First-principles data

α-quartz SiO2(10-10) with 7.6 vicinal silanols per 100 Å², etch step (*O)2SiF2 + HF(g) + H2O(g) → (*O)SiF3 + *OH + H2O(g) (HF breaking the Si-O back bond, with H2O as the proton's relay; once the site has reacted with 1 HF), 1.31 nm² surface cell | HSE06-D3(BJ)//r2SCAN+rVV10 with a CCSD(T) cluster correction (remark: r2SCAN+rVV10 missed its lab check on barriers; a lower path may exist) | E_a (from the adsorbed state) 1.33 eV | E(TS) − E(separated reactants) 0.18 eV | reverse activation energy relative to the adsorbed products 0.38 eV
otherwise clean GaN(10-10), reaction H* + H* → H2(g) (recombinative desorption) at two bonded surface atoms (B-H and N-H), 1.32 nm² cell | ωB97M-V//r2SCAN+rVV10 (remark: r2SCAN+rVV10 missed its lab check on barriers) | forward activation energy 2.19 eV | reverse activation energy from the adsorbed products 1.51 eV
GeS2 with an amorphous structure, reaction S-S + H2 → S-H + H-S of one molecule with one S-S bond, at one 2.05 Å bond picked for a low transition state and as typical, with the attacked S bonded to 1 S and 1 Ge, and the leaving S to 1 S and 1 Ge at an angle of 100° to the bond | r2SCAN on r2SCAN+rVV10 geometries (remark: barely checked against measurements; a learned potential made the glass; other bonds change too; probably about 0.2 eV too low, to judge by coupled cluster on molecules) | ΔE‡ relative to the molecule's lowest minimum beside the bond 1.96 eV
dimerized silicon (100)-(2×1) whose dimers each carry one hydrogen atom and one NH2 group, the latter always on the same side of the row, reaction N-H* + SiH3(NiPr2) → N-SiH3* + HNiPr2 (first ligand exchange), 1.18 nm² supercell | RPBE//r2SCAN+rVV10 (remark: r2SCAN+rVV10 missed its lab check on barriers) | activation energy E_a measured from the adsorbed state 0.93 eV | ΔE‡ relative to separated reactants 1.40 eV | reverse activation energy relative to the adsorbed products 1.35 eV | overall kinetic barrier (largest E_later − E_earlier over all pairs of states, counting desorption) 1.40 eV
fluorine-terminated m-ZrO2(-111) with a F surface density of 18.0 nm⁻², ligand transfer F* + Ga(CH3)3 → CH3* + GaF(CH3)2, which hands CH3 to a top Zr atom (originally bonded to 5 F and 3 O), 1.33 nm² surface cell | HSE06-D3(BJ)//r2SCAN+rVV10 (remark: r2SCAN+rVV10 missed its lab check on barriers; a lower path may exist; the starting site has a lower form; the surface is metastable, as it has a lower form) | E_a from the adsorbed state 0.63 eV | energy of the transition state relative to the isolated reactants 0.00 eV | reverse activation energy from the adsorbed products 0.60 eV
LiF(100) facet, ligand transfer F* + Zn(acac)2 → acac* + ZnF(acac), which hands acac to a top Li atom (originally bonded to 5 F), 1.18 nm² surface cell | r2SCAN+rVV10 (remark: this method missed its lab check on barriers; a higher saddle may lie on the way; crowded by its periodic images; no saddle was found; the ligand ends on another atom) | E_a from the adsorbed state 2.85 eV | overall barrier height with desorption, max(E_j − E_i) for state j after state i 2.85 eV
otherwise clean Ge(111)-2×2 with adatoms, reaction Br* + H* → HBr(g) (recombinative desorption) at an adatom and the nearest rest atom (Ge-Br and Ge-H), 1.66 nm² cell | rev-vdW-DF2//r2SCAN+rVV10 (remark: r2SCAN+rVV10 missed its lab check on barriers; no saddle was found) | forward activation energy 1.32 eV
otherwise clean InP(111)A-2×2, reaction AsH2C(CH3)3(g) + CH3* → AsHC(CH3)3* + CH4(g) (exchange with a surface group; the molecule's H atom bonds to the surface group's C atom, and the rest of the molecule stays on the surface) at a surface In atom, H adsorbed on a neighbouring P atom, 1.80 nm² slab cell | rev-vdW-DF2//r2SCAN+rVV10 (remark: not checked against measurements) | E_a from the adsorbed state 0.90 eV | apparent activation energy (TS relative to the separated reactants) 0.20 eV | reverse activation energy from the adsorbed products 1.55 eV
H-terminated GaN(0001) apart from the reaction site, reaction B(C2H5)3(g) + NH2* → NH(B(C2H5)2)* + C2H6(g) (exchange with a surface group; the two bonds swap partners) at a surface Ga atom, H coverage of 3/4 monolayer, adjacent Ga-H group, surface supercell of 1.05 nm² | rev-vdW-DF2//r2SCAN+rVV10 (remark: not checked against measurements; the surface rearranged as it relaxed) | activation energy from an intermediate 1.58 eV | apparent activation energy (TS relative to the separated reactants) -0.13 eV | reverse activation energy from the adsorbed products 1.19 eV
hydroxylated wurtzite ZnO(0001), with 5.6 bridging OH per nm², reaction O-SnBr3* + H2O → O-SnBr2(OH)* + HBr (co-reactant's ligand exchange; following O-H* + SnBr4 → O-SnBr3* + HBr; the grafted Sn is bonded to one O and one OH of the surface), 1.08 nm² cell | ωB97M-V//r2SCAN+rVV10 (remark: r2SCAN+rVV10 missed its lab check on barriers; a lower path may exist; other bonds change too; the barrier may be largely the molecule's release from another site; the polar slab has an unscreened field; the products lie above the transition state; the reference surface relaxed to a lower form; the saddle covers only part of the step; the saddle may be that of another motion) | E_a from the adsorbed state 1.10 eV | apparent activation energy (TS relative to the separated reactants) -0.24 eV | overall kinetic barrier for reaction and desorption (largest cumulative climb between any state and a later one) 1.94 eV
β-Si3N4(0001) with 6.0 surface NH2 and 6.0 surface NH species per square nanometre, reaction N-HfCl3* + N2H4 → N-HfCl2(NHNH2)* + HCl (co-reactant's ligand exchange; following N-H* + HfCl4 → N-HfCl3* + HCl; the grafted Hf is bonded to one N and three NH2 of the surface), 1.50 nm² surface cell | RPBE//r2SCAN+rVV10 (remark: r2SCAN+rVV10 missed its lab check on barriers; a higher saddle may lie on the way) | E_act, greatest rise from an energy minimum to a first-order saddle point 1.47 eV
GaP (110) surface, no adsorbates, etch step (*P)2(*PCl)GaCl → the surface without it + GaCl(g) (GaCl leaving; once the site has reacted with 1 Cl2), 1.25 nm² surface cell | RPBE//r2SCAN+rVV10 (remark: not checked against measurements; it's only for a move to another site; the saddle may be that of another motion) | barrier height 2.54 eV | reverse activation energy from the adsorbed products 1.28 eV | overall barrier height with desorption, max(E_j − E_i) for state j after state i 2.54 eV
TiN(111) terminated by a full NH layer at the next N lattice sites, reaction N-H* + Zr(NMe2)4 → N-Zr(NMe2)3* + HNMe2 (first ligand exchange), 0.93 nm² surface cell | RPBE//r2SCAN+rVV10 (remark: r2SCAN+rVV10 missed its lab check on barriers; a higher saddle may lie on the way; crowded by its periodic images) | E_a from the adsorbed state 1.94 eV | apparent activation energy (TS relative to the separated reactants) 2.74 eV | reverse activation energy from the adsorbed products 0.54 eV | overall kinetic barrier for reaction and desorption (largest cumulative climb between any state and a later one) 2.74 eV
surface site with coordination number 5 on α-AlF3(01-12), ligand transfer F* + TiCl4 → Cl* + TiFCl3, which hands Cl to a top Al atom (originally bonded to 5 F; already with 1 Cl in place of as many F), 1.92 nm² surface cell | HSE06-D3(BJ)//r2SCAN+rVV10 (remark: r2SCAN+rVV10 missed its lab check on barriers; no saddle was found; other bonds change too; the barrier may be largely the molecule's release from another site; the ligand ends on another atom) | E_a from the adsorbed state 1.63 eV
bare In0.5Ga0.5As(110), etch step CH3F(g) → CH3 (on 1 As) + F (on 1 Ga) (CH3F breaking its C-F bond), 1.46 nm² cell | RPBE//r2SCAN+rVV10 (remark: not checked against measurements; the alloy is an ordered stand-in) | E_a (from the adsorbed state) 0.91 eV | E(TS) − E(separated reactants) 0.91 eV | reverse activation barrier 1.83 eV
bare monoclinic HfO2(-111), reaction ZnEt2 → ZnEt* + Et* (dissociative adsorption), 1.31 nm² supercell | RPBE//r2SCAN+rVV10 (remark: r2SCAN+rVV10 missed its lab check on barriers; a higher saddle may lie on the way; a lower path may exist) | activation energy E_a measured from the adsorbed state 0.28 eV | ΔE‡ relative to separated reactants 0.81 eV | activation energy of the backward reaction 0.20 eV | overall reaction barrier, taken as the largest uphill energy difference from any earlier to any later state 0.81 eV